Cs2ClBr (space group No. 225) | DFT (PBEsol) | isotropic Poisson ratio (VRH) 0.270 | isotropic aggregate V_P 2.588 km/s | shear sound speed (polycrystalline) 1.453 km/s | Debye temperature from elastic constants 145.6 K